Simulation summary

[r2SCAN meta-GGA] BaLa2ZnO5 (space group I4/mcm, #140): misfit strain for the best symmetry-preserving match to Si(001) = 11.5 %, smallest commensurate supercell area on Si(001) with at most 2% strain = 148 Å², epitaxial strain on Si(001) (best simple symmetry-preserving lattice match) = 11.5 %, strain ε at the optimal simple lattice match with Si(001) = 11.5 %
[r2SCAN meta-GGA] BaSr2SiO5 (space group I4/mcm, #140): misfit strain for the best symmetry-preserving match to Si(001) = 10.0 %, smallest commensurate supercell area on Si(001) with at most 2% strain = 163 Å², epitaxial strain on Si(001) (best simple symmetry-preserving lattice match) = 10.0 %, strain ε at the optimal simple lattice match with Si(001) = 10.0 %